DFT results

DFT-r2SCAN run on Al2Cu (Cmcm), neutral aluminum-site vacancy (next to 8 Al and 4 Cu), 36-atom cell finished: density of electronic states g(E) within roughly 0.4 eV on either side of the Fermi level = 0.321 states/eV per atom
MACE-MPA-0 (machine-learned potential) run on CoCuO4 (Cmmm) (remark: without LO-TO splitting) finished: highest-frequency Γ mode without LO–TO splitting = 579 cm^-1
DFT-PBE run on δ-MoN (P63mc), neutral Mo vacancy (site 2 of 2), 32-atom cell, Mo-rich finished: formation energy = 0.99 eV
rev-vdW-DF2 run on GeSb2Se4 (R3m), two-dimensional structure, 1 layer finished: average nearest-neighbour interatomic distance = 2.784 angstrom, thickness between the outermost atoms = 10.54 angstrom, unit-cell edge length a = 3.988 angstrom
PW91 run on Ti2IrPtSi4 (Pm), scandium-on-titanium substitution (site 2 of 2), 25% Sc finished: density of electronic states g(E) within roughly 0.4 eV on either side of the Fermi level = 0.500 states/eV per atom
DFT-PBEsol run on NaCl(110) surface, 11.9 Å film finished: average nearest-neighbour interatomic distance = 2.738 angstrom, slab thickness between the outermost nuclei = 9.979 angstrom, min. internuclear distance = 2.694 angstrom
DFT-PBEsol run on Mg3Zn2O5 (I4/mmm) finished: unit-cell edge length a = 2.997 angstrom, c-axis length = 21.17 angstrom
DFT-PBEsol run on HfWN2O2 (Pc), (010) surface, 5.0 Å film finished: conduction band minimum below the vacuum level = 5.04 eV
DFT-PBEsol run on W3CrMo2N6 (R3) finished: ρ = 12.70 g/cm³, average nearest-neighbour interatomic distance = 2.112 angstrom, unit-cell edge length a = 4.868 angstrom, c-axis length = 16.80 angstrom, avg. distance from Mo to its 6 NNs = 2.165 angstrom, avg. distance from Cr to its 6 NNs = 2.095 angstrom
DFT-PBE run on Mg3PAs (Pm), Ag substituting for Mg (site 2 of 3), 1 in 18 (remark: doubtful: it includes the strain energy of another functional's geometry) finished: substitution energy E_sub = 1.62 eV
DFT (LDA) run on ScSi2TaO8 (I-4m2), neutral scandium antisite on the tantalum site, 48-atom cell (remark: doubtful: the moment doesn't fit the electron count, so bands are partly filled on this k-mesh) finished: cell spin magnetic moment = 0.865 μ_B, max. atomic spin moment m_s = 0.080 μ_B
DFT-PBEsol run on Mg3P2 (P-3m1), neutral P interstitial, 30-atom cell (remark: doubtful) finished: cell spin magnetic moment = 0.381 μ_B, max. atomic spin moment m_s = 0.046 μ_B